Formula & Space group & Case & Theory & Remark & Result \\
\hline
cubic OsSr$_2$H$_6$(110) & Fm-3m, cubic & 10.7 Å slab & r2SCAN+SOC & - & ionization energy 3.61 eV \\
orthorhombic In$_5$Hf$_6$Sb & Cmmm, orthorhombic & Cd$_{\mathrm{In}}$ (site 2 of 3), substituted fraction x = 1/15 & GGA-PBEsol & - & substitution energy 0.34 eV \\
orthorhombic SnZrS$_4$ & Pmn2$_1$, orthorhombic & 2D sheet, thickness 1 layer & r2SCAN+rVV10 & - & mean electron effective mass 0.34 m_e \\
NbPtB & Cmcm & neutral O interstitial, 30-atom cell, from the pure elements & r2SCAN+rVV10 & doubtful: it includes the strain energy of another functional's geometry & formation energy 0.60 eV \\